crystal  space group  functional  remark  result
rhombohedral BeMg₃S₂Se₂  No. 160  r²SCAN  -  hole mass (harmonic mean over directions) 0.660 m_e
monoclinic Ca₂GaIn₃Te₈  No. 6  HLE17  -  hole mass (harmonic mean over directions) 0.620 m_e
rhombohedral Cu₃Se₃TaTe  No. 160  AM05+U  -  hole mass (harmonic mean over directions) 0.531 m_e
orthorhombic HgS₃SeZn₃  No. 38  MS0  -  hole mass (harmonic mean over directions) 0.318 m_e
CsScTe2  P63/mmc  DFT-LDA  -  hole mass (harmonic mean over directions) 0.312 m_e; shear modulus (Hill average) 20.23 GPa; Young's modulus (Hill average) 51.06 GPa; elastic constant C11 55.40 GPa; elastic constant C12 22.49 GPa
monoclinic Br₅CsLi₃Rb  No. 8  r²SCAN  -  hole mass (harmonic mean over directions) 1.346 m_e
tetragonal BaHLiO  No. 129  DFT-LDA  -  hole mass (harmonic mean over directions) 0.885 m_e; shear modulus (Hill average) 38.94 GPa; Young's modulus (Hill average) 97.01 GPa; elastic constant C11 114.4 GPa; elastic constant C12 62.02 GPa
orthorhombic F₅KRbSc  No. 47  GGA-PBEsol  doubtful  hole mass (harmonic mean over directions) 4.524 m_e
tetragonal Ba₃O₄Pt  No. 139  DFT-LDA  doubtful  hole mass (harmonic mean over directions) 2.578 m_e
orthorhombic C₄K₃N₄Na  No. 42  r²SCAN  doubtful  hole mass (harmonic mean over directions) 3.745 m_e
monoclinic PdS₃Sn  No. 12  rVV10  -  hole mass (harmonic mean over directions) 1.709 m_e; shear modulus (Hill average) 12.83 GPa; Young's modulus (Hill average) 33.82 GPa; highest zone-centre vibration of the computed cell 355.8 cm⁻¹; Poisson's ratio (Hill average) 0.319
tetragonal BiF₅OTl₂  No. 107  GGA-PBEsol  doubtful  hole mass (harmonic mean over directions) 1.292 m_e
triclinic AlCdGaSSe₃  No. 1  r²SCAN  doubtful: two programs disagree under PBEsol  hole mass (harmonic mean over directions) 0.591 m_e
RbVI3  P63/mmc  LDA+U  not the ground state; doubtful  hole mass (harmonic mean over directions) 4.968 m_e
orthorhombic AlGaInN₃  No. 25  GGA-PBEsol  -  hole mass (harmonic mean over directions) 0.831 m_e; shear modulus (Hill average) 86.60 GPa; Young's modulus (Hill average) 222.4 GPa; Poisson's ratio (Hill average) 0.284; Vickers hardness (empirical estimate) 13.08 GPa
monoclinic Cl₃IPbTl₂  No. 8  AM05  -  hole mass (harmonic mean over directions) 1.093 m_e
orthorhombic ordered Sr₀.₅Ca₀.₅Br₂  No. 65  GGA-PBEsol  -  hole mass (harmonic mean over directions) 1.802 m_e
orthorhombic HgS₂Se₂Zn₃  No. 35  GGA-PBEsol  -  hole mass (harmonic mean over directions) 0.214 m_e; shear modulus (Hill average) 25.47 GPa; Young's modulus (Hill average) 67.82 GPa; Poisson's ratio (Hill average) 0.331; longitudinal speed of sound in a polycrystal 4.175 km/s; transverse speed of sound in a polycrystal 2.097 km/s
rhombohedral O₆SiSnZn₂  No. 146  DFT-LDA  -  hole mass (harmonic mean over directions) 2.348 m_e
monoclinic GeHfN₂O  No. 8  GGA-PBEsol  -  hole mass (harmonic mean over directions) 1.646 m_e; shear modulus (Hill average) 20.14 GPa; Young's modulus (Hill average) 57.17 GPa; Poisson's ratio (Hill average) 0.419; longitudinal speed of sound in a polycrystal 5.087 km/s
BaS2O6  R3  PBEsol+D3(BJ)  -  hole mass (harmonic mean over directions) 1.796 m_e
rhombohedral Ca₂I₆InK  No. 146  GGA-PBEsol  doubtful  hole mass (harmonic mean over directions) 7.981 m_e
monoclinic CuInMg₂Se₄  No. 8  HSE  doubtful  hole mass (harmonic mean over directions) 0.451 m_e
trigonal BiHMgRa  No. 156  r²SCAN  -  hole mass (harmonic mean over directions) 0.346 m_e
orthorhombic ordered CdS₀.₇₅Te₀.₂₅  No. 31  r2SCAN+D4  -  hole mass (harmonic mean over directions) 0.379 m_e
rhombohedral Cd₂In₃O₈Sc  No. 166  GGA-PBEsol  -  hole mass (harmonic mean over directions) 1.316 m_e; shear modulus (Hill average) 46.08 GPa; Young's modulus (Hill average) 124.8 GPa; highest zone-centre vibration of the computed cell 589.9 cm⁻¹; energy of mixing from CdIn2O4 and CdSc2O4 in the Fd-3m structure 20.17 meV/atom; Poisson's ratio (Hill average) 0.354
monoclinic Au₅Ba₂S₆Y  No. 12  optB88-vdW  -  hole mass (harmonic mean over directions) 0.539 m_e
rhombohedral BeHgMg₂S₄  No. 160  GGA-PBEsol  -  hole mass (harmonic mean over directions) 0.648 m_e; shear modulus (Hill average) 18.23 GPa; Young's modulus (Hill average) 49.89 GPa; elastic constant C11 85.36 GPa; elastic constant C12 48.27 GPa
tetragonal Hg₃Pb₂Te₅  No. 119  r²SCAN  -  hole mass (harmonic mean over directions) 0.588 m_e
rhombohedral ordered In₀.₂Al₀.₈N  No. 166  GGA-PBEsol  -  hole mass (harmonic mean over directions) 0.644 m_e; shear modulus (Hill average) 178.0 GPa; Young's modulus (Hill average) 428.9 GPa; elastic constant C11 515.7 GPa; elastic constant C12 128.8 GPa
BaTaNbO6  Cm  GGA-PBEsol  doubtful  hole mass (harmonic mean over directions) 1.298 m_e
tetragonal CuS₂Y  No. 113  HSE  -  hole mass (harmonic mean over directions) 0.829 m_e; shear modulus (Hill average) 27.46 GPa; Young's modulus (Hill average) 73.89 GPa; elastic constant C11 103.3 GPa; elastic constant C12 80.79 GPa; elastic constant C13 60.28 GPa